First-principles data

crystal & system & theory & remark & energy of the transition state relative to the neutral passivated site alone and a hole at the valence edge of Si0.75Ge0.25 [eV] & energy of the final state relative to the neutral passivated site alone and a hole at the valence edge of Si0.75Ge0.25 [eV] \\
\hline
Si dangling bond (Ge, O, Si back bonds) near the interface in HfO$_2$/SiO$_2$/Si$_{0.75}$Ge$_{0.25}$(001) strained to match Si & 0.6 Å into the Si0.75Ge0.25 from interface 1, the upper (001) face of Si0.75Ge0.25 against SiO2, total charge +1, reaction: Si-H → bare Si + H in a nearby bond & HSE06 & one path at one site in one model; this method missed its lab check & 2.73 & 1.94 \\